First-principles data

According to optB86b-vdW, a SnSSe (Se-Sn-S from the bottom) on ZrS2 bilayer in AbC CbA stacking (stacking sequence read from the bottom up, capital letters denote anions, lattice-matched by strain) (remark: not checked against measurements; sensitive to the choice of valence shells) has a ΔE vs. AbC AcB stacking of 73.57 meV per unit cell and a vertical separation between the closest atomic planes of neighboring layers of 3.563 Å. At the ωB97X-D3(BJ) level, the gas-phase ligand exchange WH3F3 + AlH3 → WH4F2 + AlH2F shows a d(W-F) for the reacting bond of reactant 1 of 1.82 Å, a first-reactant Mayer bond order for the W–F bond that undergoes reaction of 1.13, a Hirshfeld partial charge on the W atom of the first reactant of 0.69 e, a length of the reacting Al–H bond in the second reactant of 1.59 Å, a Mayer bond order of the reacting Al-H bond in the second reactant of 0.95 and an Al Hirshfeld charge (reactant 2) of 0.49 e. At the DD-r²SCAN + one-dimensional multiphonon theory with HSE06 coupling level, Mg_Zr in m-ZrO2 (total spin moment of 1 μB in the -1 charge state and 0 μB in the -2 charge state) (remark: one charge is never the lowest (negative U); the host also self-traps holes; from an extrapolated curve; near or past the s-wave limit, so it only shows fast capture; such values missed their lab check badly, and real capture can be far faster) shows a direct nonradiative multiphonon hole capture cross section at T = 300 K, initial charge state -2 of 2.4e-12 cm². According to TASK, an Al vacancy near the SiO2/Al0.25Ga0.75N interface, polar faces of Al0.25Ga0.75N (5.9 Å deep in Al0.25Ga0.75N, measured from interface 1 (metal-polar (0001) face of Al0.25Ga0.75N against SiO2), 4 N neighbours) (remark: one site in one model; a broken-symmetry spin state; the same calculation in HSE06 missed its lab check) has a disproportionation energy U_eff for 2 D^q → D^(q+1) + D^(q−1), q = 0 of 0.52 eV. At the r²SCAN ΔSCF level, an In atom (with a share of the trapped electrons; neighbours O at 2.11, 2.15, 2.15 and 2.17 Å; nearest metal Ga at 3.03 Å; 2.01 Å from the defect) at an O vacancy (charge 0; the missing O was bonded to 2 In and 1 Ga; nearest metals Ga at 1.4 Å, In at 2.0 Å, In at 2.0 Å, Ga at 3.1 Å and Zn at 3.1 Å) in a-InGaZnO4 (low density, 4.75 g/cc) (remark: not checked against measurements; a learned potential made the glass) shows an In 3d chemical shift in binding energy, referenced to the average of all In sites in the defect-free film of -0.60 eV. At the LAK on r²SCAN geometries level, an O atom (bonded to 4 In at 2.08 to 2.51 Å) in amorphous In2O3 (a-In2O3) (defect-free, melt-quenched sample 6) (remark: such values missed their lab check; a learned potential made the glass) shows a C_Q(¹⁷O) of 2.57 MHz. According to PBEsol on HSE06 geometries, the C_O–C_O pair in HfO2 (space group Pca21) (charge -1, spin 1/2, on the O site with 4 Hf at a mean 2.18 Å and the O site with 4 Hf at a mean 2.18 Å, about C1 symmetry, nucleus: Hf with 5 O at 2.07 to 2.22 Å and 2 C at 2.14 to 2.18 Å, 2.18 Å from the atom with the most spin) (remark: hardly checked against measurements for such a metal; the electron may be partly the host's own; the orbital term is left out, and may be large; the isotropic part lacks core polarization) has a ¹⁷⁷Hf isotropic hyperfine parameter a_iso of -9.55 MHz and a ¹⁷⁷Hf anisotropic hyperfine parameter b (A∥ = a + 2b) of 0.39 MHz. At the HSE06 ΔSCF on r²SCAN geometries level, the S_O–Zn_Ga pair in monoclinic Ga2O3 (charge -1, on the O site with 3 Ga at 1.84 to 1.94 Å and the Ga site with 4 O at 1.84 to 1.87 Å, atom: Zn with 3 O at 1.89 to 1.93 Å and 1 S at 2.21 Å, part of the defect) (remark: such values missed their lab check, which had only other elements) shows a Zn 2p BE shift referenced to the zinc-on-gallium defect with charge -1 of 0.24 eV. At the r²SCAN with a full core hole level, an O atom (neighbours Zn at 1.92 Å (which has 4 O), Zn at 1.98 Å (5 O), In at 2.07 Å (6 O)) in a-In-Zn-O (cation ratio In:Zn = 1:2) (non-defective cell, melt-quench realization 3, spectrum broadened by 1 eV, photon energies calibrated using the experimental ZnO peak) (remark: such values missed their lab check; a learned potential made the glass) shows a leading-edge position of the O K-edge XAS at σ_abs = 0.25 Mb of 531.65 eV, a normalized first moment of the O K-edge XAS spectrum over 528–548 eV of 538.46 eV, an O K-edge XAS peak position (1st of 3 peaks) of 533.5 eV, an energy position of oxygen K-edge XANES peak 2 of 3 of 538.8 eV and an O K-edge absorption peak energy (3rd of 3 peaks) of 544.3 eV. At the rev-vdW-DF2 level, Mo(CO) adsorbed on the (110) facet of tetragonal-phase MoSi2 terminated by molybdenum and silicon (remark: some starts fell apart, so it may be short-lived) shows a Bader charge on the adsorbate (net) of -0.57 e, a work function change upon adsorption at one adsorbate per 1.25 nm² of 0.04 eV and a maximum harmonic vibrational wavenumber of the adsorbate of 1573 cm^-1. At the transition-state theory on ωB97M-V//PBE0-D3(BJ) level, the gas-phase reaction In(NMe2)3 → InH(NMe2)2 + MeN=CH2 (remark: not checked against measurements) shows a base-10 logarithm of the high-pressure limiting rate constant (in s⁻¹) at 300 °C of -1.5 and a base-10 logarithm of the high-pressure limiting rate constant (in s⁻¹) at 400 °C of 0.8. According to DFT (LDA), polar orthorhombic (Pca21) HfO2 with Sr on 6.25% of the cation sites and compensating vacancies on 3.12% of the O sites, with the dopants filling adjacent cation planes in turn, normal to the polar phase's c axis (stress-free, Hf30Sr2O62 cell, lowest unconstrained path found for polarization reversal in 32 formula units) (remark: not checked against measurements) has a polarization reversal barrier of 49.9 meV per formula unit. According to DFT-r2SCAN, an O atom (bonded to 2 In and 2 Ga; 3.22 Å from the defect) at an O vacancy (charge +2; the missing O was bonded to 1 In and 2 Ga; nearest metals Ga at 1.9 Å, Ga at 2.1 Å, In at 2.1 Å, In at 3.3 Å and Ga at 3.5 Å) in amorphous InGaZnO_x (In/Ga/Zn molar ratio 3/2/1) (remark: such values missed their lab check; a learned potential made the glass; includes a lasting rearrangement of the glass) has a C_Q(¹⁷O) of 2.94 MHz and an asymmetry parameter of the nuclear quadrupole interaction of 0.30. At the rev-vdW-DF2 with HSE06 band edges level, Ca on Zn's site in Zn4SeS3 (space group P-43m) (an ordered alloy, with the pure elements as reservoirs) (remark: not checked against measurements) shows a defect formation energy at mid-gap of -1.50 eV and a thermodynamically stable charge state at E_F = E_VBM + E_g/2 of 0.00 e. According to DFT-HSE06, the Mg_Si–Ti_Si pair in 4H-SiC (4H polytype, charge 0, spin 1, on the quasi-cubic site of Si and the quasi-cubic site of Si, about C1 symmetry, nucleus: C with 3 Si at 1.85 to 1.87 Å and 1 Mg at 2.14 Å, with the most spin) (remark: the ground state is unsure) has a carbon-13 contact hyperfine coupling of 20.7 MHz, an anisotropic ¹³C HFC A_aniso (A∥ = A_iso + 2A_aniso) of 23.8 MHz, a spin density integrated over the atom's Voronoi cell of 0.506 electrons, an integrated s spin density inside the atomic PAW sphere of 0.015 electrons and an atomic p spin population ρ_p (PAW sphere) of 0.272 electrons. According to RPBE on r²SCAN+rVV10 geometries, the Pt(111)/Pca2_1-Hf0.5Zr0.5O2(111)/Pt(111) junction in short circuit (6 cation planes thick, ordered alloy, fcc Pt strained to fit the film, abrupt single-domain model, polarization counted from cubic fluorite, with Si in place of all the outermost cations at its top interface, polarized toward the top interface) (remark: not checked against measurements; an electrode reconstructed; rough, as the potential in the film isn't linear; an electrode reconstructed in the reference capacitor) has a Δ(E_CBM − E_F) at the top interface relative to the stoichiometric termination of -0.56 eV.